Formula, Space group, Theory, Formation energy [eV/atom]
SrCuF4, I41/a, SevenNet-l3i5 (machine-learned potential), -2.72